BaFe2OS2 (Pmmn) by r2SCAN meta-GGA => magnetic moment 0.0 μ_B/atom